Simulation summary

formula  system  functional  result
exit-channel complex of the protolysis Ir(NH2)F5(g) + NH3(g) → Ir(NH2)2F4(g) + HF(g)  spin-3/2 state  ωB97X-D3(BJ)  ΔS(298 K, 1 bar) relative to separated reactants -132.5 J/(mol K); sum of Hirshfeld charges on the atoms of the first reactant -0.36 e; N_α − N_β on the first reactant fragment 2.25
reactant complex of the gas-phase protolysis Ru(Me-amd)2(CO)2 + CH3OH → Ru(Me-amd)(CH3O)(CO)2 + HMe-amd  singlet; HMe-amd: N,N'-dimethylacetamidine, Me-amd: N,N'-dimethylacetamidinate  ωB97X-D3(BJ)  ΔS(298 K, 1 bar) relative to separated reactants -159.3 J/(mol K); sum of Hirshfeld charges on the atoms of the first reactant 0.04 e
reactant complex of the gas-phase protolysis Rh(EtCp)(CO)2 + HCOOH → Rh(HCOO)(CO)2 + EtCpH  singlet; EtCpH: 1-ethylcyclopentadiene  ωB97X-D3(BJ)  ΔS(298 K, 1 bar) relative to separated reactants -158.6 J/(mol K); sum of Hirshfeld charges on the atoms of the first reactant 0.08 e
Ta(OH)I4···H2O precursor complex on the gas-phase protolysis pathway to Ta(OH)2I3 + HI  2S+1 = 1  ωB97X-D3(BJ)  ΔS(298 K, 1 bar) relative to separated reactants -141.2 J/(mol K); sum of Hirshfeld charges on the atoms of the first reactant -0.20 e
the product complex of the gas-phase protolysis Rh(Me-amd)(CO)2 + HBr → RhBr(CO)2 + HMe-amd  singlet; HMe-amd: N,N'-dimethylacetamidine, Me-amd: N,N'-dimethylacetamidinate  ωB97X-D3(BJ)  ΔS(298 K, 1 bar) relative to separated reactants -136.6 J/(mol K); sum of Hirshfeld charges on the atoms of the first reactant 0.26 e
the reactant complex of the gas-phase protolysis ZrCl4 + PH3 → Zr(PH2)Cl3 + HCl  singlet  ωB97X-D3(BJ)  ΔS(298 K, 1 bar) relative to separated reactants -135.9 J/(mol K); sum of Hirshfeld charges on the atoms of the first reactant -0.23 e
reactant complex of the gas-phase oxygen transfer IrCp + N2O → IrOCp + N2  triplet spin state  ωB97X-D3(BJ)  ΔS(298 K, 1 bar) relative to separated reactants -148.3 J/(mol K); d(Ir–N) of the shorter extra bond linking the two reactants 1.84 Å; Mayer bond order of the shorter additional Ir-N bond between the two reactants 1.29; iridium–nitrogen interatomic distance (longer additional reactant–reactant bond) 3.02 Å; Ir-N Mayer bond index for the longer of the additional bonds between the reactant fragments 0.14; sum of Hirshfeld charges on the atoms of the first reactant 0.21 e